First-principles data

Within DFT-LDA, HfZrSn in P-62m, no. 189 is found to have a density of states within about 0.2 eV of the Fermi level of 0.538 states/eV per atom.